Computed values

At the rev-vdW-DF2 level, on-surface decomposition of Al(CH3CH(CH2)CH3)3Cl* to Al(CH3CH(CH2)CH3)3* and Cl* on Al/Cu-terminated η2-CuAl(001) (b < c < a convention) shows an aluminum-chlorine distance in the activated complex (bond being broken) of 3.20 Å, a magnitude of the imaginary vibrational wavenumber at the saddle point, slab kept rigid of 20 1/cm, a q_Bader(ads) at the TS of -0.98 e and an E_ZPE(TS) − E_ZPE(IS) of 0.00 eV.

According to rev-vdW-DF2, AlCl3(ads) → AlCl2(ads) + Cl(ads) on acac-precovered (2.4 nm⁻²) Al/Ni-terminated NiAl(110) (1.64 nm² cell, acac: acetylacetonate) (remark: the saddle has no imaginary mode on a rigid slab) has an aluminum-chlorine distance in the activated complex (bond being broken) of 2.34 Å, a q_Bader(ads) at the TS of -0.28 e and an E_ZPE(TS) − E_ZPE(IS) of 0.00 eV.